Simulation summary

1. Bi1 In2 Sb3 Te9 (space group P1, no. 1), neutral point defect Sb<sub>In</sub> (site 1 of 2), 30-atom supercell, referenced to the pure elements: LDA (remark: doubtful: it includes the strain energy of another functional's geometry) E<sub>form</sub> 0.3 eV
2. Ba2VS4 (space group P21/m), neutral Ba vacancy (11-fold site), 28-atom cell, from the pure elements: GGA-PBEsol E<sub>form</sub> 3.8 eV